Calculations on AuAlTe2 [Pccm] with HSE06 + SOC yield a undoped conductivity over relaxation time (a, 900 K) of 0.00049 ×10¹⁸ per Ω m s, a undoped conductivity over relaxation time (b, 900 K) of 0.00060 ×10¹⁸ per Ω m s and a undoped conductivity over relaxation time (c, 900 K) of 0.00095 ×10¹⁸ per Ω m s.

Calculations on La2N2S [C2/c] with r2SCAN + SOC (remark: The undoped crystal's own electrons and holes change the coefficient by 10 μV/K or more up to 10¹⁹ per cm³ at 900 K, and the second set's often at heavier doping and lower temperature too. Those values hang on the gap, and on giving electrons and holes the same relaxation time. r2SCAN usually makes a gap too narrow. HSE06 gives these bands a gap of 1.26 eV) yield a undoped conductivity over relaxation time (best conducting, 600 K) of 0.0074 ×10¹⁸ per Ω m s, a undoped conductivity over relaxation time (best conducting, 900 K) of 0.23 ×10¹⁸ per Ω m s, a undoped conductivity over relaxation time (second, 600 K) of 0.0039 ×10¹⁸ per Ω m s, a undoped conductivity over relaxation time (second, 900 K) of 0.10 ×10¹⁸ per Ω m s, a undoped conductivity over relaxation time (third, 600 K) of 0.0022 ×10¹⁸ per Ω m s and a undoped conductivity over relaxation time (third, 900 K) of 0.057 ×10¹⁸ per Ω m s.